Calculated properties

Q: What does r2SCAN give for a Ga atom (bonded to 5 O; 3.38 Å from the defect) at interstitial H (charge -1; as H on metal; nearest metals Ga at 1.7 Å, In at 2.0 Å, In at 2.7 Å, Ga at 3.1 Å and Ga at 3.1 Å) in amorphous InGaZnO4 cooled from the melt at 270 K/ps (remark: not checked against measurements; a learned potential made the glass; usually not the lowest form at this charge; without the cell's charged background, about 0.2 eV higher per unit of positive charge; with the core hole its sign may differ)?
A: The initial-state contribution to the Ga 1s binding energy shift from the average over Ga atoms in the defect-free film is 0.01 eV and the initial-state contribution to the Ga 1s binding energy shift, referenced to the same atom with no defect present is -0.06 eV.

Q: What does PBEsol ΔSCF on r²SCAN+rVV10 geometries give for a C atom (bonded to 3 H and N; one of 2 alike) of intact adsorbed SiMe3(NMe2) on dried a-SiO2 slab with a free OH coverage of 1.4 nm⁻² and strained Si exposed at the surface (at a coverage of 0.69/nm²) (remark: its lab check passed, but had no case like this; one small patch, and a learned potential made the glass; the surface is metastable, as it has a lower form)?
A: The C 1s binding energy (referenced to the vacuum level of the adsorbate-free surface, calibrated to one measured line) is 291.85 eV.